Computed values

crystal	space group	system	theory	remark	result
baddeleyite-type HfO2	-	vacancy–vacancy defect pair (V_O–V_O), charge +1, spin 1/2, on the O site with 4 Hf at a mean 2.20 Å and the O site with 3 Hf at a mean 2.08 Å, about C1 symmetry, nucleus: O with 3 Hf at 2.05 to 2.10 Å, 3.64 Å from the atom with the most spin	DD-PBE0 on HSE06 geometries	-	isotropic hyperfine interaction with the oxygen-17 nucleus -7.29 MHz; ¹⁷O anisotropic HFCC A_aniso (A∥ = A_iso + 2A_aniso) -2.51 MHz; CQ(¹⁷O) 0.78 MHz; ∫(ρ↑ − ρ↓) dV over the atom's Voronoi cell 0.035 electrons
amorphous SiO2 with 4.1 OH per nm²	-	reaction O-[C3H9Si]* + Mo(NMe2)4 → O-Mo(NMe2)3* + [C3H9Si]NMe2 (Mo(NMe2)4 = tetrakis(dimethylamido)molybdenum) at a full inhibitor layer of (dimethylamino)trimethylsilane (bound by SiMe3(NMe2) + H* → SiC3H9* + C2H7N; 2.8 per nm²), less one molecule per cell,, 1.45 nm² cell	r²SCAN+rVV10	not checked against measurements; one patch of a glass that a learned potential made; the separated products may be too high; the slab has a lower form	E(separated products) − E(separated reactants) 0.33 eV
low-density amorphous InGaZnO4 (5.53 g/cm³)	-	O atom (bonded to 1 Ga and 3 Zn at 1.89 to 2.31 Å), pristine, quenched model 2	r²SCAN with semicore states	such values missed their lab check; a learned potential made the glass	¹⁷O QCC (C_Q) 3.97 MHz
diamond cubic Si	Fd-3m	Al on Si's site next to In on Si's site, charge -1, spin 1/2, about C3v symmetry, nucleus: Si with 3 Si at 2.33 to 2.34 Å and 1 In at 2.52 Å, 4.17 Å from the atom with the most spin, mean of 3 alike	hybrid DFT (HSE06)	the isotropic part lacks core polarization	²⁹Si isotropic hyperfine coupling constant -5.78 MHz; anisotropic part b of the silicon-29 hyperfine interaction (where A∥ = a + 2b) -3.37 MHz
the reaction SiHOC(CF3)(CHC(CF3)(O))* → SiOC(CF3)(CHC(CF3)(O))* + H* on Ru(0001)	-	-	r²SCAN+rVV10//rev-vdW-DF2	not checked against measurements	reaction energy E_rxn, non-interacting separate adsorbates -0.37 eV
interstitial O in non-crystalline Ga2O3	-	at the position where it settles into a peroxide moiety at charge 0, one O bridging Ga atoms at 2.07 and 2.08 Å, the other bridging Ga atoms at 1.92 and 1.96 Å	DFT (r2SCAN)	a learned potential made the glass; not checked against measurements, and a related check on crystals missed; the RPA puts such levels lower in energy; one site in one model	transition level (0/2-) below Ec 1.20 eV
Re substituting for Mo at the Σ3 (111)[1-10] symmetric tilt grain boundary in bcc Mo	-	one Re per 0.17 nm² of grain boundary, 0 K tensile test along the boundary normal without Poisson contraction, 30-site bicrystal, smallest width 4.5 Å, boundary separation 14 Å, strain referenced to the pristine bicrystal length, tensile positive	DFT (r2SCAN)	not fully relaxed	normal stress at 20.25% strain 25.8 GPa; normal stress at 21% strain 24.2 GPa